Simulation summary

rev-vdW-DF2 gives Sn2SbTaO6 (Amm2) a calculated band gap E_g of 1.24 eV.